Within GGA-PBE, the ordered In$_{0.5}$Ga$_{0.25}$Al$_{0.25}$P(11$\bar{2}$0) surface [P3m1] (film thickness 4.0 Å) is found to have an electron affinity of 3.68 eV.
Within WC, a freestanding sheet of CrSiTe$_{3}$ [R$\bar{3}$] (2-layer-thick film) is found to have a largest spin moment on one atom of 2.852 μB.
ordered Hf$_{0.5}$Zr$_{0.5}$WSi$_{2}$ [Pm] was studied in GGA-PBEsol, where its density of states within about 0.4 eV of the Fermi level equals 0.497 states/eV per atom.
Substitutional N on the C site (NC) (site 8 of 8) in C$_{4}$Si [R3m] (1 of 32 replaced) was studied in GGA-PBEsol (remark: doubtful: it includes the strain energy of another functional's geometry), where its substitution energy equals -1.25 eV.
the O$_{5}$TiW(100) surface [Pmn2$_{1}$] (film thickness 5.7 Å) was studied in r²SCAN, where its ionization potential equals 7.25 eV.
Within r2SCAN+D4, the AsIn$_{6}$P$_{2}$Sb$_{3}$(10$\bar{1}$0) surface [P31m] (film thickness 13.4 Å) is found to have a computed smallest direct gap of 0.696 eV.
the ordered Sn$_{0.5}$Ge$_{0.5}$O$_{2}$(001) surface [I4$_{1}$/a] (film thickness 10.7 Å) was studied in r²SCAN, where its electron affinity equals 6.27 eV.
Within DFT-LDA, substitutional Bi on the Si site (BiSi) (site 4 of 4) in ordered Sn$_{0.1}$Si$_{0.4}$Ge$_{0.5}$ [Cm] (1 of 12 replaced) (remark: doubtful: it includes the strain energy of another functional's geometry) is found to have a substitution energy of 1.22 eV.
P substituting for Si in Ge7Si [Amm2] (1 in 4) was studied in GGA-PBEsol, where its computed gap between filled and empty levels equals 0.000 eV.
Within PW91, ordered ZnSe$_{0.5}$Te$_{0.5}$ [P3m1] is found to have a computed smallest direct gap of 0.492 eV. Experimentally, ZnSe0.5Te0.5 (alloy, F-43m) has a band gap of 2.12 eV.
the CoFe$_{2}$Pt(010) surface [Immm] (film thickness 6.4 Å) was studied in r²SCAN, where its net moment equals 2.11 μB per atom.
Fe$_{3}$Ni$_{2}$ [C2/m] was studied in LAK, where its computed band gap equals 0.00 eV.
Within GGA-PBEsol, substitutional Ni on the Co site (NiCo) in Co$_{3}$Fe$_{5}$ [Im$\bar{3}$m] (1 of 12 replaced) (remark: doubtful) is found to have a density of states within about 0.4 eV of the Fermi level of 0.664 states/eV per atom.
Within MACE-MPA-0 (machine-learned potential), Co$_{3}$Ni$_{3}$Pt$_{2}$ [C2/m] is found to have a bulk modulus of 220 GPa.
Within GGA-PBEsol, the ordered In$_{0.5}$Al$_{0.5}$N(11$\bar{2}$0) surface [P3m1] (film thickness 8.3 Å) is found to have an electron affinity of 4.48 eV.
A neutral Mg antisite on the Zn site (MgZn) in ordered Mg$_{0.5}$Zn$_{0.5}$GeO$_{3}$ [Pmc2$_{1}$] (calculated in a cell of 40 atoms) was studied in GGA-PBE, where its mean outward shift of the defect site's first shell of neighbours equals 0.002 Å and its largest shift of a host atom equals 0.086 Å.
Within GGA-PBEsol, the ordered Sn$_{0.5}$Si$_{0.5}$O$_{2}$(100) surface [Pmn2$_{1}$] (film thickness 7.4 Å) is found to have an electron affinity of 5.91 eV.
The (010) surface of wolframite InTaO4 [P2/c] (11.6 Å film) was studied in HSE, where its electron affinity equals 3.33 eV.
Within PET-MAD-S 1.6 (machine-learned potential), CHf$_{2}$N$_{3}$Ti$_{2}$ [R$\bar{3}$m] is found to have an elastic constant C44 of 177.5 GPa, a Poisson's ratio (Hill average) of 0.230, a longitudinal speed of sound in a polycrystal of 6.532 km/s, a transverse speed of sound in a polycrystal of 3.868 km/s and an elastic Debye temperature of 576.5 K.
Al2GaNb3N8 [Pm] was studied in PBE0 (remark: doubtful: it includes the strain energy of another functional's geometry), where its energy of mixing from Ga3Nb3N8 and Al3Nb3N8 in the Pm structure equals -0.856 meV/atom.
Neutral interstitial Ti (Ti$_{\mathrm{i}}$) in C$_{2}$SiTi [P3m1] (calculated in a cell of 36 atoms) was studied in GGA-PBEsol, where its computed widest gap near the Fermi level equals 0.968 eV and its computed gap between filled and empty levels equals 0.000 eV.
Within GGA-PBEsol, the AsClMg$_{2}$(11$\bar{2}$0) surface [R3m] (film thickness 6.5 Å) is found to have a mean distance to the nearest neighbour of 2.533 Å, a distance between the film's outermost nuclei of 4.830 Å and a shortest distance between two atoms of 2.421 Å.
Within GGA-PBEsol, K2SiO3 [Cmcm] is found to have a density of 3.051 g/cm³, a mean distance to the nearest neighbour of 2.044 Å, a lattice constant a of 9.749 Å, a lattice constant b of 6.884 Å, a lattice constant c of 5.004 Å and a mean distance from Si to its 5 nearest neighbours of 1.752 Å. In experiments on K2SiO3 (phase not stated), the density is 2.27 g/cm³.
Within GGA-PBE, AgF$_{6}$Li$_{2}$ [P4$_{2}$/mnm] (remark: doubtful) is found to have a density of states within about 0.4 eV of the Fermi level of 0.364 states/eV per atom.